[r2SCAN] Hf2MnCoIr2Al2 (P-4m2): resistivity times mean free path along worst axis = 32.5 ×10⁻¹⁶ Ω m², spin polarisation of current = 77 %